{"compound": "Ba3GaPt8", "space_group": "R3m", "method": "DFT (r2SCAN)", "mean interband ε″ (800–2500 nm)": 23}
{"compound": "LaZrTaIr2", "space_group": "I-4m2", "method": "DFT (r2SCAN)", "C11 [GPa]": 236, "C12 [GPa]": 115, "C13 [GPa]": 112, "C33 [GPa]": 196, "C44 [GPa]": 33.7, "C66 [GPa]": 68.3}
{"compound": "CuHf3Pd12", "space_group": "P4/mmm", "method": "DFT (r2SCAN)", "volume-specific absorption cross-section σ_abs/V of a small sphere in H₂O (400–700 nm) [μm²/μm³]": 8.6, "volume-specific absorption cross-section σ_abs/V of a small sphere in H₂O (700–1350 nm) [μm²/μm³]": 4.0}
{"compound": "Ge2InNi9", "space_group": "P4/mmm", "method": "DFT (r2SCAN)", "energy width ΔE of the hyperbolic window [eV]": 0.00, "mean interband ε″ (800–2500 nm)": 66}